DFT results

Compound  Symmetry  Case  Method  Work function Φ [eV]
β-NiH(001) surface  -  thickness t = 5.6 Å  BLYP  4.08
monoclinic Ni-Sn compound Ni3Sn4(110) surface  C2/m  thickness t = 7.7 Å  DFT-PBE  4.43
tetragonal tantalum phosphide TaP(110) surface  I4_1md  thickness t = 3.5 Å  DFT-r2SCAN  4.28
tetragonal ordered Ta0.5Nb0.5Te4(100) surface  P422  thickness t = 13.0 Å  DFT-PBE  4.62